First-principles data

Compound; Space group; System; Functional; Energy relative to the unstrained structure [meV per atom]; Average in-plane stress (σxx + σyy)/2 (tensile > 0) [GPa]
ordered GaI₀.₅Br₀.₅; C2/m; -1.6% biaxial strain parallel to (001); rev-vdW-DF2; 2.717; -0.740